First-principles data

| Formula | System | Theory | Remark | Result |
|---|---|---|---|---|
| interstitial H near the interface of SiO2 on Si(001) under 1.5% biaxial tension | 8.2 Å into the Si from interface 1, bonded to 2 Si at charge +1, bonded to 1 Si at charge -1 | HSE06 | one site in one model; this method missed its lab check | 29Si isotropic hyperfine interaction at the main spin-bearing atom, charge state 0 -130.8 MHz |
| H-containing amorphous SiOCN (11 at.% H, simulated as Si$_{40}$O$_{40}$N$_{18}$C$_{10}$H$_{14}$) | reaction Si-N + H2 → Si-H + H-N of one molecule with one Si-N bond, attack on one representative Si center with 1 O, 2 N and 1 C neighbors, breaking its 1.77 Å bond to the N that bridges 3 Si at 107° and 122° to that bond | PBE0-D3(BJ) on r²SCAN+rVV10 geometries | not checked against measurements; the glass is a bond-switching model | pre-reactive complex energy relative to the separated reactants (free molecule and empty glass) 1.22 eV |